Calculated properties

Formula & Space group & System & Functional & Remark & Result \\
\hline
HfMgO6Sc2 & R3 & - & HSE06 hybrid DFT & - & formation enthalpy -3.55 eV atom⁻¹ \\
Ag4Sn & R-3m & - & HSE06 hybrid DFT & - & volume per atom 19.5 Å³ per atom \\
MnRh2In & P4/mmm & - & HSE06 hybrid DFT & - & density of states within about 0.2 eV of the Fermi energy 0.192 states/eV per atom; spin polarisation in the vicinity of the Fermi level -15.65 %; largest atomic spin magnetic moment 4.312 μ_B \\
AlCo3Rh3Ta & Amm2 & [001], [010] shear strain component = +2.25% & r2SCAN meta-GGA & - & density of states within about 0.2 eV of the Fermi energy 0.805 states/eV per atom; strain-induced change in total energy 2.294 meV per atom; shearing stress 2.540 GPa \\
Cs2RbLaF6 & Fm-3m & - & SOGGA & doubtful & hole effective mass mh* harmonically averaged over directions 1.728 mₑ \\
CoNiPtTa & F-43m & - & DFT-LDA & - & volume per atom 12.7 Å³ per atom \\
ZrNi7 & P-6m2 & - & r2SCAN meta-GGA & - & volume per atom 11.7 Å³ per atom \\
LuCu2GeP & I4mm & - & PET-OMat-S (machine-learned potential) & - & volume per atom 15.7 Å³ per atom \\